Calculated properties

WO3 (P4/nmm) / GW (G₀W₀@PBE) / calculated smallest direct gap: 1.589 eV; vs experimental value: WO3 (P21/c): smallest direct gap = 3.5 eV (direct optical gap, photoelectrochemical)
zincblende zinc selenide, uniaxial strain ∥ [111]: +3%, transverse dimensions constant / PBEsol+U / calculated smallest direct gap: 1.159 eV; vs experimental value: unstrained ZnSe (cubic, F-43m): band gap = 2.8 eV
trigonal calcium nitride (Ca$_{3}$N$_{2}$) (P-3m1, No. 164), (10-10)-plane biaxial strain: -2.4% / TPSSh / calculated smallest direct gap: 2.609 eV / energy relative to the unstrained cell: 2.729 meV/atom / mean in-plane stress, positive in tension: -0.949 GPa; vs experimental value: unstrained Ca3N2 (α, anti-bixbyite, Ia-3): band gap = 1.55 eV
tetragonal Na$_{2}$LiInI$_{4}$ (I4/mmm, No. 139) / DFT (r2SCAN) / calculated smallest direct gap: 1.894 eV
trigonal ScCu$_{2}$GaO$_{4}$ (P-3m1, No. 164), under 4 GPa / DD-RSH-CAM / calculated smallest direct gap: 4.735 eV
half-Heusler YNiSb / hybrid DFT (HSE06) / calculated smallest direct gap: 1.633 eV
Zr3S4Se2 (P3m1) / HSE06+D3(BJ) / calculated smallest direct gap: 1.778 eV
hexagonal WSi2 (P6222), +1.6% uniaxial strain along [11-20] / hybrid DFT (HSE06) / calculated smallest direct gap: 1.058 eV